Simulation summary

## Li4BaSrTe4 (P2/m)
HSE06 with spin-orbit coupling results
computed Eg: 2.6 eV

## Ba4MnO5 (Pmmn)
r2SCAN+U results
net magnetic moment μ: 0.0 μ_B/atom